Simulation summary

At the PBE0-D3(BJ)//ωB97X-D3(BJ) level, the gas-phase dissociation EtNH2 → NH2CH2CH2 + H (parent molecule: ethylamine) (remark: not checked against measurements) shows a bond strength (BDE, 0 K) of 4.15 eV.
At the B2GP-PLYP-D3(BJ)//ωB97X-D3(BJ) level, the gas-phase dissociation InMeF → InF + CH3 (remark: not checked against measurements) shows a bond strength (BDE, 0 K) of 0.41 eV.